* orthorhombic Rb3KNa2Li2Te4 in Fmm2: PBEsol enthalpy of formation -1.00 eV per atom
* Li7Cu in Pmmm: MS2 (remark: doubtful: it includes the strain energy of another functional's geometry) enthalpy of formation 0.04 eV per atom
* hexagonal Ir3GaGe2 in P6/mmm: PBEsol enthalpy of formation -0.20 eV per atom
* orthorhombic La2AuCu in Pmc21: PET-MAD-S 1.6 (machine-learned potential) (remark: doubtful: it relaxed to a cell whose proportions differ from the given one's by over 8%) enthalpy of formation -0.53 eV per atom
* rhombohedral InRhF6 in R-3: MS2 (remark: doubtful: it includes the strain energy of another functional's geometry) enthalpy of formation -1.98 eV per atom
* FeIrN4 in P21212: PBEsol enthalpy of formation 0.11 eV per atom
* tetragonal K2TeCl4I2 in I4/mmm: LAK enthalpy of formation -1.30 eV per atom
* Gd3O in P6322: SevenNet-l3i5 (machine-learned potential) enthalpy of formation -1.48 eV per atom
* trigonal Al9Ga3N2 in P-3m1: r2SCAN enthalpy of formation -0.06 eV per atom
* tetragonal ZrAg6Al in P4/mmm: LDA (remark: doubtful: it includes the strain energy of another functional's geometry) enthalpy of formation -0.03 eV per atom
* tetragonal Ca3GeSe4 in P4/mmm: PBEsol enthalpy of formation -1.57 eV per atom
* cubic Be3PbS4 in P-43m: PBEsol enthalpy of formation -0.59 eV per atom
* tetragonal Ba2HfTaO6 in P4/mmm: MS-PBEl enthalpy of formation -3.06 eV per atom
* LiCu2SbS4 in I-42m: r2SCAN enthalpy of formation -0.55 eV per atom
* tetragonal WPdNi6 in P4/mmm: HSE06 enthalpy of formation 0.10 eV per atom
* tetragonal CoPt2Al5 in I4/mmm: r2SCAN enthalpy of formation -0.58 eV per atom
* orthorhombic WAg2Co in Cmcm: HSE06 (remark: doubtful: it includes the strain energy of another functional's geometry) enthalpy of formation 0.96 eV per atom
* rhombohedral LiFeSe2 in R-3m: r2SCAN enthalpy of formation -0.69 eV per atom
* monoclinic SnSi5N8 in Pm: PET-OMat-S (machine-learned potential) enthalpy of formation -0.83 eV per atom
* rhombohedral Nb8CuNi3Ag12 in R-3m: PBEsol enthalpy of formation 0.43 eV per atom
* tetragonal Li2CuAsS4 in I-42m: MS2 (remark: doubtful: it includes the strain energy of another functional's geometry) enthalpy of formation -0.66 eV per atom
* TaNbO5 in Pm: MACE-MPA-0 (machine-learned potential) (remark: doubtful) enthalpy of formation -2.88 eV per atom
* Ca2CdO3 in P-3m1: RPA@r2SCAN (remark: doubtful: it includes the strain energy of another functional's geometry) enthalpy of formation -2.59 eV per atom
* tetragonal FeCo2Al4 in I4/mmm: r2SCAN (remark: doubtful) enthalpy of formation -0.36 eV per atom